Computed values

Formula & Case & Method & Remark & Segregation energy ΔE_seg from a bulk Si substitutional site (negative if bound) [eV] \\
\hline
As substituting for Si at the Σ7 (321)[-111] symmetric tilt grain boundary in diamond-cubic Si & substituting on the most compressed Si site, charge +1, one solute atom per 1.66 nm² & r2SCAN & not checked against measurements; no finite-size charge correction & -0.13 \\